At the GGA-PBE level, LaNi2Si3 (P6/mmm) (+2.4% biaxial strain in the (0001) plane) shows an electronic DOS in a window of about ±0.2 eV centered on the Fermi energy of 0.477 states/eV per atom.

According to GGA-PBE, rhombohedral cadmium sulphide (R3̄m) (at the lattice parameters of MnS) has a nearest-neighbor distance averaged over all atoms of 2.565 Å and an average Cd-site bond length (6 nearest neighbors) of 2.565 Å.

At the GGA-PBE level, c-hafnium(IV) nitride (remark: doubtful: it includes the strain energy of another functional's geometry) shows a formation energy of -1.57 eV per atom.

At the MACE-MPA-0 (machine-learned potential) level, trigonal Cu₂SSe (P3m1) shows a mean atomic volume of 18.8 A^3/atom.

According to SevenNet-0 (machine-learned potential), marcasite-type ruthenium diarsenide ([010] axis strained by +1.5%, remaining dimensions unchanged) (remark: without LO-TO splitting) has a maximum zone-center phonon frequency (no LO-TO splitting) of 220 1/cm.

At the GGA-PBE level, PtNi3Si4 (Pm) (remark: doubtful: the result may have an error that comes from the set-up or the analysis) shows an average distance from the Si site to its first coordination shell of 2.445 Å.

According to revPBE, ZrTi3Si2Ge2 (Pm) (-0.5% biaxial strain in the (001) plane) has an electronic DOS in a window of about ±0.2 eV centered on the Fermi energy of 0.387 states/eV per atom.

According to DFT-LDA, GeSiCSn (Cm) (-0.75% biaxial strain in the (100) plane) has an electronic DOS in a window of about ±0.2 eV centered on the Fermi energy of 0.254 states/eV per atom, a strain energy E_s of 0.931 meV atom⁻¹ and an average of the two in-plane principal stresses (tension taken as positive) of -1.120 GPa.

According to PBE+D3(BJ), orthorhombic AsTaF₈ (Cmmm) has a calculated VBM–CBM gap of 2.75 eV.

According to GGA-PBEsol, rhombohedral PZT 50/50 (R3m) ([0001] axis strained by -3%, remaining dimensions unchanged) has a nearest-neighbor distance averaged over all atoms of 2.057 Å, a minimum first-shell coordination distance d_min of Pb of 2.464 Å and a maximum first-shell Pb–neighbour separation r_max of 2.510 Å.

At the GGA-PBE level, Cu3NbSe2S2 (Cmm2) shows a calculated smallest valence-to-conduction band gap at the same k-point of 1.905 eV.

At the GGA-PBE level, cubic KNaZn₂F₆ (Fm3̄m) (3 GPa) shows a unit-cell edge length a of 8.076 Å, a calculated density of 3.870 g cm⁻³, a nearest-neighbor distance averaged over all atoms of 2.186 Å, a minimum first-shell coordination distance d_min of K of 2.855 Å, a maximum first-shell K–neighbour separation r_max of 2.855 Å and a volume change of -3.666 %.

At the GGA-PBEsol level, C14 ZrMn2 (P63/mmc) (spins ferromagnetic) shows a unit-cell edge length a of 4.858 Å, a unit-cell parameter c of 8.096 Å, a calculated density of 8.073 g cm⁻³ and a nearest-neighbor distance averaged over all atoms of 2.556 Å. In the lab, ZrMn2 (MgZn2 type (C14), P63/mmc) shows a = 5.039, c = 8.279 Å.

According to GGA-PBEsol, trigonal CdZnS₂ (P3m1) ((112̄0) plane strained biaxially by -1%) has a calculated VBM–CBM gap of 1.33 eV.

According to PBEsol+D3, orthorhombic Ge₂SnSiO₈ (Immm) ((010) plane strained biaxially by -1.6%) has a calculated VBM–CBM gap of 2.02 eV.

According to revTPSS, tetragonal tungsten(VI) oxide (P4/ncc) (remark: doubtful) has a harmonic mean of the directional hole effective masses of 1.784 m_e.